First-principles data

An In atom (with a share of the trapped electrons; neighbours O at 2.11, 2.13 and 2.25 Å; nearest metal In at 2.80 Å; 1.73 Å from the defect) at an O vacancy (charge 0; the missing O was bonded to 3 In; nearest metals In at 1.7 Å, In at 2.3 Å, In at 2.5 Å, In at 3.0 Å and In at 3.2 Å) in amorphous In-Zn-O with In:Zn = 2:1 was studied in LAK on r2SCAN geometries (remark: such values missed their lab check, which had only other elements; a learned potential made the glass; the structure isn't a minimum in HSE06), where its ¹¹⁵In NMR quadrupolar coupling parameter C_Q equals -286 MHz and its asymmetry parameter of the nuclear quadrupole interaction equals 0.68.

An In atom (neighbours O at 2.06, 2.13, 2.16 and 2.19 Å; H at 1.87 Å; nearest metal Ga at 3.14 Å; 1.87 Å from the defect) at interstitial H (charge -1; as H on metal; nearest metals In at 1.9 Å, In at 2.0 Å, Ga at 2.7 Å, In at 3.2 Å and In at 3.2 Å) in amorphous In-Ga-O with In:Ga = 3:1 was studied in LAK on r2SCAN geometries (remark: such values missed their lab check, which had only other elements; a learned potential made the glass; usually not the lowest form at this charge; includes a lasting rearrangement of the glass; the sign means little, as η is near 1), where its ¹¹⁵In NMR quadrupolar coupling parameter C_Q equals 314 MHz and its asymmetry parameter of the nuclear quadrupole interaction equals 0.98.

Within LAK on r2SCAN geometries, an In atom (bonded to 5 O; 3.16 Å from the defect) at an O vacancy (charge +2; the missing O was bonded to 3 In; nearest metals In at 2.4 Å, In at 2.5 Å, In at 3.0 Å, Zn at 3.1 Å and In at 3.2 Å) in amorphous In-Ga-Zn oxide (In:Ga:Zn = 3:1:1) (remark: such values missed their lab check, which had only other elements; a learned potential made the glass) is found to have a ¹¹⁵In NMR quadrupolar coupling parameter C_Q of -159 MHz.

Within HSE06 on r2SCAN geometries, an In atom (bonded to 5 O at 2.10 to 2.28 Å) in amorphous In-Ga-O with In:Ga = 2:1 (quenched sample no. 8, free of defects) (remark: such values missed their lab check, which had only other elements; a learned potential made the glass; the sign means little, as η is near 1) is found to have a ¹¹⁵In NMR quadrupolar coupling parameter C_Q of 159 MHz.

An In atom (bonded to 4 O; 3.70 Å from the defect) at interstitial H (charge -1; as H on metal; nearest metals In at 1.8 Å, In at 2.3 Å, In at 2.4 Å, In at 3.6 Å and In at 3.7 Å) in amorphous In-Zn-O with In:Zn = 5:1 was studied in HSE06 on r2SCAN geometries (remark: such values missed their lab check, which had only other elements; a learned potential made the glass; usually not the lowest form at this charge; includes a lasting rearrangement of the glass), where its ¹¹⁵In NMR quadrupolar coupling parameter C_Q equals 255 MHz.

An In atom (bonded to 5 O; to 6 O without the defect; 2.47 Å from the defect) at an O vacancy (charge +2; the missing O was bonded to 1 In and 2 Ga; nearest metals Ga at 2.0 Å, Ga at 2.3 Å, In at 2.5 Å, Ga at 2.9 Å and Ga at 3.1 Å) in amorphous In-Ga-O with In:Ga = 1:2 was studied in r²SCAN (remark: such values missed their lab check, which had only other elements; a learned potential made the glass), where its ¹¹⁵In NMR quadrupolar coupling parameter C_Q equals -205 MHz and its asymmetry parameter of the nuclear quadrupole interaction equals 0.79.